Simulation summary

Mg/Cd2SeTe(110) was studied in r2SCAN, where its interface energy equals -0.73 J m-2.

ScIr2/ZnS(001) was studied in r2SCAN, where its interface energy equals -0.04 J m-2.